DFT results

According to HSE06-D3(BJ)//r2SCAN+rVV10, the reaction O-H* + ZnMe2 → O-ZnMe* + CH4 (first ligand exchange) on α-cristobalite SiO2(101) surface with 4.9 single silanol groups/nm² (slab area 1.63 nm² per cell) has a slab ε_LUMO referenced to the vacuum level (after the step, any evolved gas removed) of -1.30 eV.

At the r2SCAN+rVV10 level, the etch step (*Ge)2GeF2 + HF(g) + HF(g) → (*Ge)GeF3 + *GeH + HF(g) (HF breaking the Ge-Ge back bond, with a second HF as the proton's relay; once the site has reacted with 1 HF) on Ge(100)-(2×1):H with one H per dimer atom (supercell cross-section 1.28 nm²) (remark: its k-points omit Γ, so the gap may be too wide) shows a position of the slab's lowest empty electronic level after the step and loss of any gaseous product (vacuum level set to zero) of -3.99 eV.

According to r2SCAN+rVV10, the reaction H* + H* → H2(g) (recombinative desorption) at two bonded surface atoms (Ga-H and P-H) on (110) surface of GaP, otherwise clean (slab area 1.25 nm² per cell) (remark: its k-points omit Γ, so the gap may be too wide) has a slab ε_LUMO referenced to the vacuum level (after the step, any evolved gas removed) of -3.93 eV.

According to r2SCAN+rVV10, the etch step (*Ge)(*Si)SiF2 + HF(g) + H2O(g) → (*Ge)SiF3 + *SiH + H2O(g) (HF breaking the Si-Si back bond, with H2O as the proton's relay; once the site has reacted with 1 HF) on Si0.5Ge0.5(100)-(2×1), with one H on each dimer atom (at the Si that starts bonded to F at 1.60, F at 1.61, Si at 2.35 and Ge at 2.39 Å, whose 2.35 Å bond breaks, 1.22 nm² cell) (remark: its k-points omit Γ, so the gap may be too wide; one random arrangement of the alloy) has a position of the slab's lowest empty electronic level after the step and loss of any gaseous product (vacuum level set to zero) of -3.53 eV.